Computed values

PBEsol + Boltzmann transport with a constant mean free path gives PbNbS2 (P63/mmc) (r2SCAN structure) (remark: the same calculation in r2SCAN missed its lab check; so anisotropic that a polycrystal's value can lie far from the mean) an ordinary weak-field Hall coefficient at 295 K (negative if electron-like) (field along a) of 11.5 ×10⁻¹⁰ m³/C, an ordinary weak-field Hall coefficient at 295 K (negative if electron-like) (field along c) of 7.05 ×10⁻¹⁰ m³/C and an ordinary weak-field Hall coefficient at 295 K (negative if electron-like) (averaged over directions) of 10.0 ×10⁻¹⁰ m³/C.

rev-vdW-DF2 gives the process Ti(NH₃)I₄(a) → Ti(NH₂)(HI)I₃(a) at the N/Ti-terminated TiN(100) surface (remark: this method missed its lab check; further bonds break past the saddle; the top lies below the separated reactants or products) an activation barrier from the adsorbed reactant of 1.35 eV.